Formula; System; Method; Remark; Stable charge across the gap of bixbyite In2O3 [e]
oxygen vacancy after Cl addition in the near-interface region of Al₂O₃ (amorphous) on In₂O₃(001) (bixbyite); 4.7 Å into the bixbyite In2O3 from interface 1; r2SCAN; "one site in one model; shallow levels aren't counted"; 1